When one impact of a neutral 25 eV Ne atom on bare α-quartz SiO2(0001), closed by siloxane bridges (incident along the normal, aimed at a point 0.1 Å from the highest Si atom, on a line that passes 1.57 Å from O at the top and 1.51 Å from O 0.1 Å below the top, slab at 0 K, at the moment of the greatest force on the projectile) is calculated with RPBE on r2SCAN geometries (remark: not checked against measurements; one trajectory, not a mean), the potential energy V (zero for the slab at rest with the projectile far away) is 19.41 eV.
We ran DFT-r2SCAN on one impact of a neutral 50 eV Ar atom on hydroxylated (-111) surface of monoclinic HfO2, with 2.3 terminal and 2.3 bridging OH per nm² (incident along the normal, aimed at a point 0.1 Å from the highest Hf atom, on a line that passes 1.78 Å from O 0.7 Å below the top and 0.10 Å from Hf 1.7 Å below the top, slab at 0 K, at the moment of the greatest force on the projectile) (remark: not checked against measurements; the pseudopotentials make the closest collision's repulsion too high; one trajectory, not a mean) and found that its potential energy V (zero for the slab at rest with the projectile far away) is 40.70 eV.
When one impact of a neutral 35 eV Ar atom on reconstructed, unterminated β-Si3N4(0001) slab (incident along the normal, aimed at a point 0.1 Å from the highest atom, which is N, on a line that passes 0.10 Å from N at the top and 1.47 Å from Si 0.6 Å below the top, slab at 0 K, at the moment of the greatest force on the projectile) is calculated with PBEsol on r2SCAN geometries (remark: not checked against measurements; one trajectory, not a mean), the potential energy V (zero for the slab at rest with the projectile far away) is 9.37 eV.
When one impact of a neutral 15 eV Ar atom on Cl/Si(100) at a coverage of 10.2 atoms/nm² (starting from the clean p(2×2) buckled-dimer surface) (incident along the normal, aimed at a point 0.1 Å from the highest Si atom, on a line that passes 1.85 Å from Cl 1.0 Å above the top and 0.10 Å from Si at the top, slab at 0 K, at the moment of the greatest force on the projectile) is calculated with RPBE on r2SCAN geometries (remark: not checked against measurements; one trajectory, not a mean), the potential energy V (zero for the slab at rest with the projectile far away) is 9.70 eV.
When one impact of a neutral 35 eV Ar atom on Mo(110)-(2×1)-O, 0.5 ML O in threefold hollow sites (incident along the normal, aimed at a point 0.1 Å from the middle of the widest gap between the top atoms, on a line that passes 1.57 Å from Mo 0.1 Å below the top and 1.60 Å from Mo 0.1 Å below the top, slab at 0 K, at the moment of the greatest force on the projectile) is calculated with DFT-r2SCAN (remark: not checked against measurements; one trajectory, not a mean), the potential energy V (zero for the slab at rest with the projectile far away) is 18.69 eV.
We ran r2SCAN+rVV10 on r2SCAN geometries on one impact of a neutral 25 eV H atom on (100) face of TiN with no adsorbed species (incident along the normal, aimed at a point 0.1 Å from the highest Ti atom, on a line that passes 0.10 Å from Ti 0.2 Å below the top and 0.10 Å from N 2.2 Å below the top, slab at 0 K, at the moment of the greatest force on the projectile) (remark: not checked against measurements; the pseudopotentials make the closest collision's repulsion too high; one trajectory, not a mean; leaves out the loss to the electrons, which may be larger) and found that its potential energy V (zero for the slab at rest with the projectile far away) is 24.34 eV.
We ran PBEsol on r2SCAN geometries on one impact of a neutral 15 eV Ar atom on monolayer WSe2 (incident along the normal, aimed at a point 0.1 Å from the highest atom, which is Se, on a line that passes 0.10 Å from Se at the top and 1.81 Å from W 1.7 Å below the top, slab at 0 K, at the moment of the greatest force on the projectile) (remark: not checked against measurements; one trajectory, not a mean) and found that its potential energy V (zero for the slab at rest with the projectile far away) is 9.86 eV.
We ran r2SCAN+rVV10 on r2SCAN geometries on one impact of a neutral 50 eV Ar atom on pristine Cu(111) (incident at 30° from the normal, on a line that passes 0.53 Å from Cu at the top and 1.92 Å from Cu at the top, slab at 0 K, at the moment of the greatest force on the projectile) (remark: not checked against measurements; one trajectory, not a mean) and found that its potential energy V (zero for the slab at rest with the projectile far away) is 28.20 eV.